Crystal & Symmetry & Functional & Result \\
\hline
Mg3AuGa3Ge2 & P-62m & r2SCAN & mean density of states in a window of roughly ±0.2 eV centred on E_F 0.236 states/eV per atom \\
V2PtC & R3m & HSE06 & mean density of states in a window of roughly ±0.2 eV centred on E_F 0.523 states/eV per atom; avg. Fermi velocity v_F 3.890 10⁵ m/s; Hill shear modulus 129.4 GPa; VRH Young's modulus 335.7 GPa; elastic constant C11 445.1 GPa; elastic constant C12 176.3 GPa \\